Simulation summary

r²SCAN gives tetragonal Ca2P3Pt7Ti (I-4m2) an E_f of -1.05 eV atom⁻¹.